| formula | space group | functional | average volume per atom [Å³/atom] |
|---|---|---|---|
| Rh₂NiAl₃ | #123 | PET-MAD-S 1.6 (machine-learned potential) | 12.8 |
| Y₄N₃ | #166 | r²SCAN | 17.4 |
| ScTaN₂O | #46 | GGA-PBEsol | 11.5 |
| MgMn₂F₆ | #148 | r²SCAN | 14.9 |